Within TM, tetragonal SnInZn8Cu10 in I4/mmm, tetragonal (remark: doubtful: it includes the strain energy of another functional's geometry) is found to have an energy relative to the composition-weighted average of Cu5Zn4In and Cu5Zn4Sn in their P4/mmm forms of -1.604 meV per atom.